{"compound": "MgCdPb2O4", "space_group": "I4mm", "method": "DFT-LDA", "remark": "doubtful: it includes the strain energy of another functional's geometry", "E_mix (ref. CdPbO2 and MgPbO2, both P4mm) [meV/atom]": 37.62}